Formula & Case & Functional & Remark & Result \\
\hline
wurtzite CdSe & La on the Cd site (La$_{Cd}$) & DFT-HSE06 & - & closest lanthanum–selenium distance, charge state +1 2.86 Å; displacement of La from the lattice site in charge state +1 0.46 Å \\
monoclinic As$_{2}$Se$_{3}$ & La on the As site (La$_{As}$), 4e position, CN = 3 (Se), average neighbour distance 2.42 Å & DD-RSH-CAM & this charge state isn't settled & closest lanthanum–selenium distance, charge state +2 2.92 Å; displacement of La from the lattice site in charge state +2 1.23 Å; closest lanthanum–selenium distance, charge state 0 2.90 Å; displacement of La from the lattice site in charge state 0 0.85 Å; closest lanthanum–selenium distance, charge state -2 2.94 Å; displacement of La from the lattice site in charge state -2 0.82 Å \\